According to HSE06, ordered Sc0.5Ga0.5N in #129 (remark: doubtful: it includes the strain energy of another functional's geometry) has a formation energy of -1.09 eV/atom.
According to r2SCAN, Ag4SrSb2 in R-3m has a formation energy of -0.36 eV/atom.
According to PET-OMAD-S (machine-learned potential), VGeSb in #107 has a formation energy of -0.03 eV/atom.
At the r2SCAN level, Ta2S5 in #15 shows a formation energy of -0.95 eV/atom.
At the PBEsol level, Ca2AlTaO6 in #225 shows a formation energy of -3.12 eV/atom.
At the HSE06 level, Ga5P4Sb in R3m shows a formation energy of -0.41 eV/atom.
According to MS0, Sc4AuAg3 in #123 has a formation energy of -0.57 eV/atom.
At the vdW-DF level, HfGe3O8 in #65 (remark: doubtful: it includes the strain energy of another functional's geometry) shows a formation energy of -1.95 eV/atom.
According to HSE06, Ti2Mo2Pt in #139 (remark: doubtful: it includes the strain energy of another functional's geometry) has a formation energy of -0.58 eV/atom.
According to HSE06, CdPd2Cu in #225 has a formation energy of -0.42 eV/atom.
According to PBEsol, TaTi3C2N2 in #187 has a formation energy of -1.22 eV/atom.
According to PBEsol, MgZrAuAg in #216 has a formation energy of -0.42 eV/atom.
At the PBEsol level, CsIn4Cl5 in #87 shows a formation energy of -1.00 eV/atom.
At the MACE-MPA-0 (machine-learned potential) level, SnGeSSe in R3m shows a formation energy of -0.30 eV/atom.
According to TPSS, Ag2GaAlSe4 in #82 (remark: doubtful: it includes the strain energy of another functional's geometry) has a formation energy of -0.50 eV/atom.
At the r2SCAN level, LuPt2Si2 in #139 shows a formation energy of -1.02 eV/atom.